DFT results

Compound  Symmetry  System  Functional  Density of states within about 0.4 eV of the Fermi level [states/eV per atom]
ZrRhAl2  P4/mmm, #123  point defect Sn_Al, 1 out of 16  r2SCAN meta-GGA  0.528
Y2ScGa9  P4/mmm, #123  -  HSE06 hybrid DFT  0.330
Ca2Ni4AlSi3  C222, #21  point defect Ge_Si (4-fold site), 1 out of 9  HSE06 hybrid DFT  0.467
Pt2PdSi4  R-3m, #166  point defect Au_Pt, 1 out of 8  optB86b-vdW  0.317